Computed values

At the rVV10 level, CrTa$_2$Se$_6$ (C2/m) shows an average spacing between neighboring layers of 6.358 Å.
At the r²SCAN+D3(BJ) level, TiHfS$_2$Se$_2$ (Pm) shows an average spacing between neighboring layers of 5.988 Å.
At the HSE06+D3 level, SbGaTe$_3$ (P2$_1$/m) shows an average spacing between neighboring layers of 11.64 Å.
According to r²SCAN+D3(BJ), Re$_2$Mo$_3$S$_{10}$ (Cm) has an average spacing between neighboring layers of 6.123 Å.
At the r²SCAN+D3(BJ) level, W$_2$Ta$_2$S$_7$Se (Cm) shows an average spacing between neighboring layers of 6.177 Å.
At the r²SCAN+D3(BJ) level, Ga$_2$In$_2$Se$_3$Te (Pm) shows an average spacing between neighboring layers of 8.405 Å.
According to r²SCAN+D3(BJ), Ge3AsP2 (C2/m) has an average spacing between neighboring layers of 6.677 Å.
According to HSE06+D3, Zr$_3$Hf$_2$Se$_{10}$ (C2/m) has an average spacing between neighboring layers of 6.319 Å.